First-principles data

formula & symmetry & system & functional & remark & result & experiment \\
\hline
cubic silver(I) oxide & Pn$\bar{3}$m & - & DFT-PBE & - & unit cell dimension a 4.812 Å; crystallographic density D$_x$ 6.906 g cm⁻³; mean distance to the closest neighbouring atom 2.084 Å; mean interatomic distance between oxygen and its 4 nearest neighbouring atoms 2.084 Å & a = 4.72 Å (cuprite), density 7.2 g/cm³ (cubic, 298 K) \\
lithium zinc antimonide(11$\bar{2}$0) & P6$_3$mc & film 8.7 angstroms in thickness & DFT-r2SCAN & doubtful: it includes the strain energy of another functional's geometry & E$_{surf}$ 0.52 J/m^2 & - \\